* the gas-phase dissociative ionization e⁻ + Mo(PMe3)2 → Mo(PMe3)⁺ + PMe3 + 2 e⁻: ωB97M-V//ωB97X-D3(BJ) (remark: not checked against measurements) thermochemical threshold Eth(0 K) 5.95 eV
* gas-phase dissociative electron attachment e⁻ + Ir(dmae) → Ir⁻ + dmae, dmae: 2-dimethylaminoethoxo: ωB97M-V//ωB97X-D3(BJ) (remark: not checked against measurements) thermochemical threshold Eth(0 K) 1.95 eV
* gas-phase electron-impact dissociative ionization Ni(OAc) + e⁻ → OAc⁺ (rearranged) + Ni + 2e⁻: r²SCAN-D4//ωB97X-D3(BJ) (remark: not checked against measurements; an electronic state is unsure) thermochemical threshold Eth(0 K) 11.72 eV
* F⁺ fragment ion production via e⁻ + WH2F3 → WH2F2 + F⁺ + 2e⁻ in the gas phase: CCSD(T)//ωB97X-D3(BJ) (remark: not checked against measurements; a ground state's spin is unsure) thermochemical threshold Eth(0 K) 22.05 eV